Computed values

D022 VPt3 (I4/mmm)
functional: r²SCAN
lead of the lowest order, collinear or not, over parallel spins: 21 meV per magnetic atom

Fe7 Mo6 (R-3m)
functional: r²SCAN
lead of the lowest order, collinear or not, over parallel spins: 25 meV per magnetic atom